Compound  Case  Functional  Remark  Result
gas-phase ion-pair formation e⁻ + AlMe2(NH2) → AlMe(NH2)⁺ + CH3⁻ + e⁻  -  ωB97M-V//ωB97X-D3(BJ)  not checked against measurements  E_th (thermochemical, 0 K) 9.88 eV
rutile polymorph of TiO2  (101) film strained 50% of the way to the lattice of WO2, space group P1, the ideal rutile cell's axes, single domain at 0 K and fixed strain  r²SCAN+rVV10 with PBEsol's Born charges and ε∞  this method missed its lab check; its symmetry isn't settled; undoped rutile TiO2 comes out much too soft  lowest principal static dielectric constant 125; intermediate principal static dielectric constant 177; max. principal static k-value 358
aqueous cleavage of the Si-O bond of Si(CH=CH2)(OH)2-OSiH3 (a cluster model of a low-k film or a silane's monolayer) by HF2⁻  3 additional explicit water molecules, 1 M etchant, associative mechanism  ωB97M-V/SMD//B3LYP-D4  this method missed its lab check  overall free-energy barrier ΔG‡ (25 °C, largest climb from the reactants or any earlier minimum) 49.5 kJ/mol; common logarithm of the transition-state theory (TST) rate per bond per second in 1 molar etchant at 25 °C 4.1; log_10 of the second-order transition-state theory rate constant per bond in M⁻¹ s⁻¹ (25 °C, dilute limit) 4.1
an isolated pair of neutral Mg and Zn atoms  lowest electronic state found, relative to the separate atoms  scalar-relativistic r²SCAN  not checked against measurements  pair interaction energy at an interatomic distance of 1.8 Å 4.017 eV; pair interaction energy at an interatomic distance of 2 Å 2.107 eV; pair interaction energy at an interatomic distance of 2.2 Å 1.037 eV; pair interaction energy at an interatomic distance of 2.4 Å 0.453 eV; pair interaction energy at an interatomic distance of 2.6 Å 0.146 eV; pair interaction energy at an interatomic distance of 2.8 Å -0.005 eV